Simulation summary

With PET-OMat-S (machine-learned potential), we obtain for tetragonal N2 Ti1 V1 (No. 123) an enthalpy of formation of -1.39 eV atom⁻¹.